Computed values

formula, space group, system, functional, E_vac − E_F [eV]
BaMg4Si2, Cmmm, (151) slab, r2SCAN, 3.26
Zr3N2, R-3c, (11-26) slab, r2SCAN, 2.93
Hg8Bi, P-1, (01-1) slab, r2SCAN+rVV10, 4.29
L21 Cu2TiIn, -, (111) slab, r2SCAN, 4.59
HfMoO4, C2/m, (201) slab, PBEsol, 5.15
Gd3Pt, Pnma, (010) slab, r2SCAN, 2.63
RuSn4, Ccce, (041) surface, PBEsol, 4.15
ScNi8P2, C2/m, "(20-1) surface, no spin", r2SCAN, 4.97
Ni2In3, P-3m1, "(01-12) slab, spin-restricted", r2SCAN, 4.56
Nb6AlSn, Pm-3, (111) slab, r2SCAN, 3.81
Ti5Be3, P4/mmm, (110) slab, r2SCAN, 4.31
LaNb2Ge2, I4/mmm, (001) slab, PBEsol, 2.65